Calculated properties

compound & symmetry & system & theory & remark & result \\
\hline
Sc4ZrPd5 & P4/mmm & (101) surface, 9.5 Å film & HSE06 & - & DOS within ~0.2 eV of E$_F$ 0.549 states/eV per atom \\
cubic AuCu(110) surface & Pm$\bar{3}$m, cubic & 10.8 Å film & PBEsol & - & DOS within ~0.2 eV of E$_F$ 0.341 states/eV per atom \\
tetragonal Sc$_4$Ru$_3$Co(100) surface & I4/mmm, tetragonal & 6.7 Å film & PBEsol & - & DOS within ~0.2 eV of E$_F$ 1.173 states/eV per atom; degree of spin polarisation around E$_F$ -19.12 %; maximum local spin moment 0.700 μB \\
monoclinic Co$_2$Pt(100) surface & C2/m, monoclinic & 11.6 Å film & HSE06 & - & DOS within ~0.2 eV of E$_F$ 0.245 states/eV per atom; degree of spin polarisation around E$_F$ -7.86 %; maximum local spin moment 2.345 μB \\
Ta$_4$Mo & - & (100) film, about 11 Å thick ({210} on the underlying cubic axes) & PBEsol & - & DOS within ~0.2 eV of E$_F$ 1.034 states/eV per atom \\
rhombohedral RhPd$_4$(10$\bar{1}$1) surface & R$\bar{3}$m, rhombohedral & 7.1 Å film & GAM & doubtful: the average over energy may be far from the value at the Fermi level itself, and can even change the other way & DOS within ~0.2 eV of E$_F$ 2.042 states/eV per atom \\
Zr2PtNi2 & P4/mbm & (100) surface, 3.4 Å film & HSE06 & doubtful & DOS within ~0.2 eV of E$_F$ 0.683 states/eV per atom \\
orthorhombic Mg$_6$Sn$_5$Bi(001) surface & Immm, orthorhombic & 14.5 Å film & HSE06 & doubtful: the cells may differ in a second way, such as a distortion that only some of them made, so their differences needn't come from the stated change & DOS within ~0.2 eV of E$_F$ 0.361 states/eV per atom \\
orthorhombic HfZn$_2$Ga$_2$ & Cmcm, orthorhombic & - & optPBE-vdW & - & DOS within ~0.2 eV of E$_F$ 0.329 states/eV per atom \\
cubic MnRh$_2$Ga(110) surface & Fm$\bar{3}$m, cubic & 10.6 Å film & WC & - & DOS within ~0.2 eV of E$_F$ 0.819 states/eV per atom; degree of spin polarisation around E$_F$ 48.43 %; maximum local spin moment 3.775 μB \\
NiAs-type IrSn(110) surface & - & 10.4 Å film & HSE06 & - & DOS within ~0.2 eV of E$_F$ 0.259 states/eV per atom \\
MgIrRhAl & F-43m & - & WC & - & DOS within ~0.2 eV of E$_F$ 0.272 states/eV per atom; average Fermi velocity 9.098 10⁵ m/s \\